DFT results

Y2RuGe2 (C2/m, no. 12) | r²SCAN (remark: the magnetic order is undecided) | magnetic moment: 0.04 Bohr magnetons per atom
LaRh2Ge7 (Cmcm) | r²SCAN | magnetic moment: 0.00 Bohr magnetons per atom
AgScF4 (P21/c, no. 14) | r2SCAN+rVV10 | magnetic moment: 0.00 Bohr magnetons per atom
LaAgTiO4 (P4/nmm) | r²SCAN | magnetic moment: 0.00 Bohr magnetons per atom
La3InI3 (Pm-3m) | r2SCAN+rVV10 | magnetic moment: 0.00 Bohr magnetons per atom
BaGaSn (P63mc) | r²SCAN | magnetic moment: 0.00 Bohr magnetons per atom
KNbCl6 (I-4) | r2SCAN+rVV10 | magnetic moment: 0.00 Bohr magnetons per atom
SiCH2Br2 (C2/m) | r2SCAN+rVV10 | magnetic moment: 0.00 Bohr magnetons per atom
Li3Ta2VO9 (P3c1, no. 158) | r²SCAN | magnetic moment: 0.00 Bohr magnetons per atom
B2O3 (P41212, no. 92) | r2SCAN+rVV10 | magnetic moment: 0.00 Bohr magnetons per atom
SmCN2 (R-3m, no. 166) | r²SCAN (remark: 4f moments left out) | magnetic moment: 0.00 Bohr magnetons per atom
spinel Y2CdSe4 | r2SCAN+rVV10 | magnetic moment: 0.00 Bohr magnetons per atom
Na2MgH4 (I4/mmm, no. 139) | r2SCAN+rVV10 | magnetic moment: 0.00 Bohr magnetons per atom
Nb4MoTe4 (I4/m, no. 87) | r²SCAN | magnetic moment: 0.00 Bohr magnetons per atom
LuScS3 (R3c, no. 161) | r2SCAN+rVV10 | magnetic moment: 0.00 Bohr magnetons per atom
PdPt2Ga6 (P-3m1) | GGA-PBEsol | magnetic moment: 0.00 Bohr magnetons per atom
MgCoSi (P4/nmm, no. 129) | r²SCAN | magnetic moment: 0.00 Bohr magnetons per atom
Li3TmZn5 (P-3m1, no. 164) | r²SCAN (remark: 4f moments left out) | magnetic moment: 0.00 Bohr magnetons per atom
Bi2MoO6 (Aea2, no. 41) | r2SCAN+rVV10 | magnetic moment: 0.00 Bohr magnetons per atom
KAu4In4 (P42/nmc) | r2SCAN+rVV10 | magnetic moment: 0.00 Bohr magnetons per atom
HfGeS (P4/nmm, no. 129) | r2SCAN+rVV10 | magnetic moment: 0.00 Bohr magnetons per atom
AlO(OH) (R3m, no. 160) | r2SCAN+rVV10 | magnetic moment: 0.00 Bohr magnetons per atom
Ca3ZrN4 (I4/mmm, no. 139) | r2SCAN+rVV10 | magnetic moment: 0.25 Bohr magnetons per atom
MgRh2Al (Fm-3m, no. 225) | GGA-PBEsol | magnetic moment: 0.00 Bohr magnetons per atom
Li3NiNCl (P-6m2, no. 187) | r²SCAN | magnetic moment: 0.02 Bohr magnetons per atom
Li4Zn3Si (P-6m2, no. 187) | r2SCAN+rVV10 | magnetic moment: 0.00 Bohr magnetons per atom
Sr2PdH4 (Pnma, no. 62) | r²SCAN | magnetic moment: 0.00 Bohr magnetons per atom
BaMo3As3 (P63/m, no. 176) | r2SCAN+rVV10 | magnetic moment: 0.00 Bohr magnetons per atom
Y3Ni2 (C2/m, no. 12) | r²SCAN | magnetic moment: 0.07 Bohr magnetons per atom
ZrCuGe (P4/nmm, no. 129) | r²SCAN | magnetic moment: 0.00 Bohr magnetons per atom
GaGeSe (P-3m1) | optB86b-vdW | magnetic moment: 0.00 Bohr magnetons per atom
Ca2La3Ge3 (P63/mcm, no. 193) | GGA-PBEsol | magnetic moment: 0.08 Bohr magnetons per atom